DFT results

Task: estimate the scalar-relativistic r2SCAN result for the Mo–La pair (neutral atoms, isolated) (lowest-energy state found, separate α and β spatial orbitals).
Answer: net number of unpaired spins (1.4 Å apart) 1, net number of unpaired spins (1.5 Å apart) 1, net number of unpaired spins (1.6 Å apart) 1, net number of unpaired spins (1.8 Å apart) 1, net number of unpaired spins (2 Å apart) 3 and net number of unpaired spins (2.2 Å apart) 3

Q: What does HSE06 on r2SCAN+rVV10 geometries give for layered hexagonal AlN alloyed with Sc (25% of the cation sublattice), flat layers imposed (in-plane lattice fixed to that of wurtzite (0001) at -3% biaxial strain, one Al₃₆Sc₁₂N₄₈ special quasirandom structure) (remark: not checked against measurements)?
A: The highest filled level relative to the wurtzite film's (aligned at the anions) is 1.57 eV and the lowest empty level relative to the wurtzite film's (aligned at the anions) is -0.43 eV.

Task: estimate the DFT (PBEsol) result for Mg_Ru–v_Ru in Ru (most stable configuration on the diffusion path) (remark: a rival form or path lies close; this method missed its lab check).
Answer: relaxation volume -1.3 Å³

Task: estimate the r2SCAN+rVV10 result for a Si atom (bonded to N and 3 C) of intact adsorbed SiMe3(NMe2) on bare (111)-oriented aluminum surface (surface coverage 0.91 nm⁻²).
Answer: bond length Si-N 1.83 Å, shortest bond length Si-C 1.86 Å, longest bond length Si-C 1.87 Å and height above the adsorbate-free surface's top heavy atom 4.0 Å